We ran r2SCAN on ScPdAl3 (Pnma) and found that its elastic tensor component C11 is 186 GPa, its elastic tensor component C12 is 74.1 GPa, its elastic tensor component C13 is 68.2 GPa, its elastic tensor component C22 is 149 GPa, its elastic tensor component C23 is 79.5 GPa and its elastic tensor component C33 is 163 GPa. When MnFeRuAl (F-43m) is calculated with r2SCAN, the elastic tensor component C11 is 195 GPa, the elastic tensor component C12 is 133 GPa and the elastic tensor component C44 is 135 GPa. When BaSr3Bi4O12 (P1) is calculated with r2SCAN, the elastic tensor component C44 is 55.6 GPa, the elastic tensor component C55 is 46.7 GPa, the elastic tensor component C66 is 63.0 GPa, the elastic tensor component C14 is -1.1 GPa, the elastic tensor component C15 is 0.6 GPa and the elastic tensor component C16 is 1.7 GPa. When CaY2ScBi4 (P2/m) is calculated with r²SCAN+rVV10, the elastic tensor component C44 is 41.6 GPa, the elastic tensor component C55 is 40.9 GPa, the elastic tensor component C66 is 26.8 GPa, the elastic tensor component C15 is -19.0 GPa, the elastic tensor component C25 is 19.1 GPa and the elastic tensor component C35 is -0.6 GPa. We ran r2SCAN on MgAg7Zn4 (P-1) and found that its elastic tensor component C24 is 0.7 GPa, its elastic tensor component C25 is -20.7 GPa, its elastic tensor component C26 is 0.4 GPa, its elastic tensor component C34 is 3.8 GPa, its elastic tensor component C35 is 5.6 GPa and its elastic tensor component C36 is -1.0 GPa. When MnCrS4 (C2/m) is calculated with r²SCAN+rVV10, the elastic tensor component C44 is 34.8 GPa, the elastic tensor component C55 is 23.8 GPa, the elastic tensor component C66 is 29.9 GPa, the elastic tensor component C15 is -8.0 GPa, the elastic tensor component C25 is -8.1 GPa and the elastic tensor component C35 is -24.7 GPa. When Sc2VO4(AsO4) (I-4m2) is calculated with r2SCAN, the elastic tensor component C11 is 274 GPa, the elastic tensor component C12 is 70.5 GPa, the elastic tensor component C13 is 114 GPa, the elastic tensor component C33 is 344 GPa, the elastic tensor component C44 is 55.0 GPa and the elastic tensor component C66 is 36.1 GPa. We ran r2SCAN on RhPdB (Fdd2) and found that its elastic tensor component C44 is 27.4 GPa, its elastic tensor component C55 is 130 GPa and its elastic tensor component C66 is 55.7 GPa. We ran r²SCAN+rVV10 on La6SiP2Te3 (C2/m) and found that its elastic tensor component C44 is 66.2 GPa, its elastic tensor component C55 is 31.8 GPa, its elastic tensor component C66 is 26.0 GPa, its elastic tensor component C15 is 18.9 GPa, its elastic tensor component C25 is -10.9 GPa and its elastic tensor component C35 is -8.8 GPa. We ran r2SCAN on Sc5Rh6In (Cmmm) and found that its elastic tensor component C44 is 66.0 GPa, its elastic tensor component C55 is 65.4 GPa and its elastic tensor component C66 is 70.6 GPa. We ran r²SCAN+rVV10 on Eu2Cd2As3 (C2/m) and found that its elastic tensor component C44 is 41.9 GPa, its elastic tensor component C55 is 35.0 GPa, its elastic tensor component C66 is 28.9 GPa, its elastic tensor component C15 is -6.9 GPa, its elastic tensor component C25 is 3.7 GPa and its elastic tensor component C35 is -6.7 GPa. We ran r2SCAN on Ta5N6 (P63/mcm) and found that its elastic tensor component C11 is 553 GPa, its elastic tensor component C12 is 202 GPa, its elastic tensor component C13 is 175 GPa, its elastic tensor component C33 is 569 GPa and its elastic tensor component C44 is 172 GPa. When CaIrO3 (Pnma) is calculated with r2SCAN, the elastic tensor component C11 is 321 GPa, the elastic tensor component C12 is 141 GPa, the elastic tensor component C13 is 191 GPa, the elastic tensor component C22 is 318 GPa, the elastic tensor component C23 is 113 GPa and the elastic tensor component C33 is 249 GPa. We ran r2SCAN on BaPtCuAl5 (Imm2) and found that its elastic tensor component C11 is 154 GPa, its elastic tensor component C12 is 57.4 GPa, its elastic tensor component C13 is 33.1 GPa, its elastic tensor component C22 is 166 GPa, its elastic tensor component C23 is 42.7 GPa and its elastic tensor component C33 is 129 GPa. We ran r2SCAN on half-Heusler HoPtBi and found that its elastic tensor component C11 is 163 GPa, its elastic tensor component C12 is 70.0 GPa and its elastic tensor component C44 is 48.1 GPa. When Ti2Au2C (R-3m) is calculated with r2SCAN, the elastic tensor component C11 is 243 GPa, the elastic tensor component C12 is 104 GPa, the elastic tensor component C13 is 111 GPa, the elastic tensor component C33 is 268 GPa, the elastic tensor component C44 is 59.0 GPa and the elastic tensor component C14 is 14.2 GPa. We ran r2SCAN on Ba3Ag2In4 (C2/m) and found that its elastic tensor component C46 is 0.0 GPa. We ran r2SCAN on TiMn2Al5 (I4/mmm) and found that its elastic tensor component C11 is 221 GPa, its elastic tensor component C12 is 57.0 GPa, its elastic tensor component C13 is 60.9 GPa, its elastic tensor component C33 is 210 GPa, its elastic tensor component C44 is 107 GPa and its elastic tensor component C66 is 110 GPa. We ran r²SCAN+rVV10 on C3H8N10O4 (P-1) and found that its elastic tensor component C45 is -1.5 GPa, its elastic tensor component C46 is 1.2 GPa and its elastic tensor component C56 is -4.0 GPa. We ran r2SCAN on KMnO4 (Pnma) and found that its elastic tensor component C11 is 33.9 GPa, its elastic tensor component C12 is 18.9 GPa, its elastic tensor component C13 is 13.4 GPa, its elastic tensor component C22 is 29.5 GPa, its elastic tensor component C23 is 8.9 GPa and its elastic tensor component C33 is 43.2 GPa. When Mg2NbN3 (C2/c) is calculated with r2SCAN, the elastic tensor component C11 is 282 GPa, the elastic tensor component C12 is 99.0 GPa, the elastic tensor component C13 is 78.7 GPa, the elastic tensor component C22 is 209 GPa, the elastic tensor component C23 is 136 GPa and the elastic tensor component C33 is 287 GPa. When SrCa2Zn2Ga2 (R-3m) is calculated with r2SCAN, the elastic tensor component C11 is 92.5 GPa, the elastic tensor component C12 is 19.5 GPa, the elastic tensor component C13 is 22.0 GPa, the elastic tensor component C33 is 32.9 GPa, the elastic tensor component C44 is 27.1 GPa and the elastic tensor component C14 is 2.5 GPa. When C14 Laves phase Mo2Ni3Si is calculated with r2SCAN, the elastic tensor component C11 is 434 GPa, the elastic tensor component C12 is 153 GPa, the elastic tensor component C13 is 172 GPa, the elastic tensor component C33 is 496 GPa and the elastic tensor component C44 is 139 GPa. When RhAu2Zn6 (C2/m) is calculated with r2SCAN, the elastic tensor component C46 is 6.5 GPa.